Compound; Symmetry; Case; Method; Result
Hf; P63/mmc; vacancy-mediated Re diffusion, replacing hafnium, with a hafnium-site vacancy as its partner; DFT-r2SCAN; "magnetic moment of Re (at the transition state) 0 μB; relaxation volume (at the transition state) -18.1 Å³; shortest Re-Hf distance (at the transition state) 2.50 Å"
MoSi2; I4/mmm; single additional Re atom, occupying a Mo site after displacing its Mo atom; DFT-r2SCAN; "magnetic moment of Re 0 μB; relaxation volume 26.4 Å³; shortest Re-Si distance 2.42 Å; shortest Re-Mo distance 2.50 Å"